Compound, Symmetry, Case, Theory, Remark, Substitution energy [eV]
Ni6Zn2N, P4/mmm, "Co substituting for Zn, 1 in 8", DFT (r2SCAN), -, 0.91
Ni₅Cu₃In₄, P3m1, "Sn on the In site (next to 3 Cu, 3 In and 8 Ni), 1/12 substitution", r²SCAN+SOC, doubtful: it includes the strain energy of another functional's geometry, 0.05
In₂GaAsSb₂, I4̄m2, "Pb on the In site, 1/10 substitution", DFT (r2SCAN), doubtful, 0.98
enargite (Cu₃AsS₄), -, "I on the S site (site 2 of 3), 1/16 substitution", DFT (PBEsol), -, 0.83
copper indium telluride, I4̄2d, "Ti on the In site, 1/10 substitution", hybrid DFT (HSE06), -, -0.30
Hf₄Zr₂CN₅, C2/m, "P on the N site (site 2 of 3), 1/15 substitution", hybrid DFT (HSE06), -, 3.12
IrPdNi₂Si₂, P4mm, "Bi on the Si site (next to 1 Ir, 4 Ni and 4 Pd), 1/8 substitution", vdW-DF2, doubtful: it includes the strain energy of another functional's geometry, 3.04
Ca₄NAsTe, Cmcm, "P on the As site, 1/4 substitution", BEEF-vdW, doubtful: it includes the strain energy of another functional's geometry, 0.21